First-principles data

When the isolated neutral He–Tc diatomic system (lowest-energy state found, classical scattering from the repulsive branch, as a function of c.m. collision energy) is calculated with scalar-relativistic r2SCAN (remark: not checked against measurements), the σ_MT(E = 100 eV) is 1.56 Å², the σ_MT(E = 300 eV) is 0.802 Å², the σ_MT(E = 1000 eV) is 0.328 Å² and the σ_MT(E = 3000 eV) is 0.115 Å².

We ran CCSD(T)//ωB97X-D3(BJ) on the gas-phase dissociative ionization e⁻ + Zr(OEt) → Zr⁺ + OEt + 2 e⁻ (remark: not checked against measurements; an atom's spin-orbit lowering may be too small; a structure keeps a stray imaginary mode) and found that its thermochemical threshold E_th(0 K) is 11.58 eV.

We ran scalar-relativistic r2SCAN on the isolated neutral Ca–Sr diatomic system (lowest electronic state found, unrestricted calculation) and found that its 2M_S at R = 1.3 Å is 2, its 2M_S at R = 1.4 Å is 2, its 2M_S at R = 1.5 Å is 2, its 2M_S at R = 1.6 Å is 2, its 2M_S at R = 1.8 Å is 2 and its 2M_S at R = 2 Å is 2.

We ran r2SCAN ΔSCF on r2SCAN+rVV10 geometries on a surface O atom (bonded to 2 H and Hf; donating an H bond to O; 0.1 Å below the adsorbate-free surface's top heavy atom) beside reacted SiCl4 (split into Cl3Si (on O) and Cl (on Hf)) on HfO2 (amorphous, 6.7 surface OH per nm²) (surface concentration Γ = 0.84 nm⁻²) (remark: its lab check passed, but had no case like this; one small patch, and a learned potential made the glass; other products may be lower) and found that its binding energy E_b of the oxygen 1s level with respect to the vacuum level of the surface without adsorbates (calibrated to one measured line) is 538.91 eV, its E_B(O 1s) − E_B(substrate O 1s) is 4.56 eV, its initial-state O 1s chemical shift referenced to the substrate signal is 2.54 eV and its core-hole screening contribution to the O 1s BE shift relative to the substrate signal is 2.02 eV.